Computed values

gaseous CHF=CF⁻ (singlet, anion of: 1,2-difluorovinyl radical) was studied in ωB97X-D3(BJ), where its shortest C-F bond length equals 1.409 Å, its longest C-F bond length equals 1.428 Å, its C-C distance equals 1.339 Å and its C-H bond length equals 1.084 Å.
Within ωB97X-D3(BJ), gaseous CH2FCF2 (name: 1,1,2-trifluoroethyl radical) is found to have a shortest C-F bond length of 1.328 Å, a longest C-F bond length of 1.394 Å, a C-C distance of 1.489 Å and a C-H bond length of 1.092 Å.
gaseous C2F5⁻ (singlet, anion of: pentafluoroethyl radical) was studied in ωB97X-D3(BJ), where its shortest C-F bond length equals 1.358 Å, its longest C-F bond length equals 1.432 Å and its C-C distance equals 1.526 Å.
Within ωB97X-D3(BJ), gaseous C5F12 (name: perfluoropentane) is found to have a shortest C-F bond length of 1.333 Å, a longest C-F bond length of 1.349 Å and a C-C bond length of 1.564 Å.
Within ωB97X-D3(BJ), gaseous CF3CH2OCF2CHF2 (name: 1,1,2,2-tetrafluoroethyl 2,2,2-trifluoroethyl ether) is found to have a shortest C-F bond length of 1.347 Å, a longest C-F bond length of 1.362 Å, a shortest C-C bond length of 1.520 Å, a longest C-C bond length of 1.542 Å, a C-H bond length of 1.100 Å and a shortest C-O bond length of 1.357 Å.
Within ωB97X-D3(BJ), gaseous (CF3CO)2O (name: trifluoroacetic anhydride) is found to have a shortest C-F bond length of 1.328 Å, a longest C-F bond length of 1.340 Å, a C-C bond length of 1.553 Å, a shortest C-O bond length of 1.183 Å and a longest C-O bond length of 1.376 Å.
Within ωB97X-D3(BJ), gaseous c-C4F7⁺ (singlet, cation of: heptafluorocyclobutyl radical) is found to have a shortest C-F bond length of 1.227 Å, a longest C-F bond length of 1.325 Å, a shortest C-C bond length of 1.569 Å and a longest C-C bond length of 1.593 Å.
Within ωB97X-D3(BJ), gaseous C3F8 (name: octafluoropropane) is found to have a shortest C-F bond length of 1.332 Å, a longest C-F bond length of 1.344 Å and a C-C bond length of 1.555 Å.
Within ωB97X-D3(BJ), gaseous c-C5F10⁺ (doublet, cation of: decafluorocyclopentane) is found to have a shortest C-F bond length of 1.282 Å, a longest C-F bond length of 1.346 Å, a shortest C-C bond length of 1.556 Å and a longest C-C bond length of 2.121 Å.
Within ωB97X-D3(BJ), gaseous CF3CH=CHCF3⁻ (doublet, anion of: (E)-1,1,1,4,4,4-hexafluoro-2-butene) is found to have a shortest C-F bond length of 1.371 Å, a longest C-F bond length of 1.409 Å, a shortest C-C bond length of 1.415 Å, a longest C-C bond length of 1.443 Å and a C-H bond length of 1.083 Å.
Within ωB97X-D3(BJ), gaseous C3F3⁺ (singlet, cation of: trifluoropropargyl radical) is found to have a shortest C-F bond length of 1.228 Å, a longest C-F bond length of 1.258 Å, a shortest C-C bond length of 1.206 Å and a longest C-C bond length of 1.368 Å.
gaseous C5F10O⁻ (doublet, anion of: perfluoro(3-methyl-2-butanone)) was studied in ωB97X-D3(BJ), where its shortest C-F bond length equals 1.342 Å, its longest C-F bond length equals 1.409 Å, its shortest C-C bond length equals 1.495 Å, its longest C-C bond length equals 1.560 Å and its C-O bond length equals 1.286 Å.
gaseous 1,3-C4F6 (name: hexafluoro-1,3-butadiene) was studied in ωB97X-D3(BJ), where its shortest C-F bond length equals 1.314 Å, its longest C-F bond length equals 1.347 Å, its shortest C-C bond length equals 1.327 Å and its longest C-C bond length equals 1.455 Å.
gaseous i-C3F7 (name: heptafluoroisopropyl radical) was studied in ωB97X-D3(BJ), where its shortest C-F bond length equals 1.319 Å, its longest C-F bond length equals 1.346 Å and its C-C bond length equals 1.509 Å.
Within ωB97X-D3(BJ), gaseous CF3COF (name: trifluoroacetyl fluoride) is found to have a shortest C-F bond length of 1.325 Å, a longest C-F bond length of 1.336 Å, a C-C distance of 1.547 Å and a C-O bond length of 1.174 Å.
gaseous C6F14⁺ (doublet, cation of: perfluorohexane) was studied in ωB97X-D3(BJ), where its shortest C-F bond length equals 1.303 Å, its longest C-F bond length equals 1.326 Å, its shortest C-C bond length equals 1.598 Å and its longest C-C bond length equals 1.717 Å.
gaseous (CF3CO)2O⁺ (doublet, cation of: trifluoroacetic anhydride) was studied in ωB97X-D3(BJ), where its shortest C-F bond length equals 1.311 Å, its longest C-F bond length equals 1.322 Å, its C-C bond length equals 1.585 Å, its shortest C-O bond length equals 1.206 Å and its longest C-O bond length equals 1.354 Å.
Within ωB97X-D3(BJ), gaseous n-C3F7OCF=CF2⁺ (doublet, cation of: perfluoro(propyl vinyl ether)) is found to have a shortest C-F bond length of 1.275 Å, a longest C-F bond length of 1.353 Å, a shortest C-C bond length of 1.422 Å, a longest C-C bond length of 1.566 Å, a shortest C-O bond length of 1.281 Å and a longest C-O bond length of 1.493 Å.
gaseous CHF2CF2CHF2⁺ (doublet, cation of: 1,1,2,2,3,3-hexafluoropropane) was studied in ωB97X-D3(BJ), where its shortest C-F bond length equals 1.278 Å, its longest C-F bond length equals 1.339 Å, its C-H bond length equals 1.100 Å, its shortest C-C bond length equals 1.561 Å and its longest C-C bond length equals 2.043 Å.
gaseous CF3CH2CF3⁺ (doublet, cation of: 1,1,1,3,3,3-hexafluoropropane) was studied in ωB97X-D3(BJ), where its shortest C-F bond length equals 1.278 Å, its longest C-F bond length equals 1.334 Å, its shortest C-C bond length equals 1.526 Å, its longest C-C bond length equals 2.032 Å and its C-H bond length equals 1.090 Å.